Simulation summary

Task: estimate the SCAN+rVV10 result for CaMgSn (P4/nmm).
Answer: D(E) averaged from about 0.4 eV below to about 0.4 eV above E_F 0.176 states/eV per atom

Task: estimate the PBEsol result for MgTi2Ir (Fm-3m) (on the lattice of MgSc2Ir).
Answer: D(E) averaged from about 0.2 eV below to about 0.2 eV above E_F 1.320 states/eV per atom, average band velocity magnitude at E_F 1.788 10⁵ m/s, direction-averaged ω_p 2.571 eV and orientation-averaged ρλ product 13.97 10⁻¹⁶ Ω m²

Task: estimate the PBEsol result for CsRhSe2 (cesium rhodium selenide) (R-3m).
Answer: E_form -0.71 eV per atom

Task: estimate the PBEsol result for SrPtSi2 (R-3m).
Answer: bulk modulus B 88 GPa

Q: What does HSE06 give for the La-Ru-Zn compound La4RuZn (Cmmm)?
A: The calculated E_g is 0.00 eV.

Q: What does MS2 give for trigonal dititanium carbide (R-3m) (remark: doubtful: it includes the strain energy of another functional's geometry)?
A: The E_form is -0.68 eV per atom.

Q: What does PET-OMat-S (machine-learned potential) give for NiTe5 (P2/m)?
A: The highest zone-center phonon frequency of the computed cell is 216.9 cm^-1.

Task: estimate the r2SCAN result for Ba2SnMnO6 (barium tin manganese oxide) (Fm-3m) (remark: not the ground state).
Answer: highest spin magnetic moment among all atomic sites 2.639 μB